[transition-state theory on optB88-vdW//r²SCAN+rVV10] Si(100)(2×1) saturated with one OH/H pair per dimer (all OH on one side of the row), reaction MoO2Cl2 → MoOCl2(H)* + O* (in which the surface's Si-Si bond parts, with what it took from the surface in brackets), 1.18 nm² cell, gas at 10 Pa (remark: r2SCAN+rVV10 missed its lab check on sticking probabilities; with estimated vibrations): log10 of the forward rate constant from the adsorbed state (s⁻¹) at 250 °C = 1.6